Computed values

Within hybrid DFT (HSE06), Rb$_{3}$(OH)$_{3}$·2H$_{2}$O in Imm2, no. 44 is found to have a computed least direct gap of 5.31 eV.

Within PBEsol against the same mixture, PbBe(OH)$_{4}$ in P2$_{1}$, no. 4 (compare: mixture) is found to have an energy in PBEsol above the mixture of its competing phases of 46 meV per atom.

Within DFT (r2SCAN), Pd2InBi2 in P4/mmm is found to have an energy of formation of -0.32 eV per atom.

HeCuF$_{3}$ in R$\bar{3}$c, no. 167 was studied in DFT (r2SCAN), where its largest atomic moment equals 1.07 μB, its magnetisation equals 0.00 T and its lead of parallel spins over the best other order equals -329 meV per magnetic atom.